Simulation summary

formula & symmetry & case & functional & theoretical band gap [eV] \\
\hline
LuInS2 & P63/mmc & on the lattice of ScInS2 & LC-ωPBE & 4.79 \\